Task: estimate the DFT-r2SCAN result for As-on-Ga substitution close to the Al₂O₃/In₀.₅Ga₀.₅As(001) interface, In₀.₅Ga₀.₅As cation-terminated (9.3 Å into the In0.5Ga0.5As from interface 2, the lower cation-terminated (001) face of In0.5Ga0.5As against Al2O3, at a site bonded to 4 As) (remark: one site in one model; shallow levels aren't counted).
Answer: stable charge state for EF from EV to EC in In₀.₅Ga₀.₅As 1 e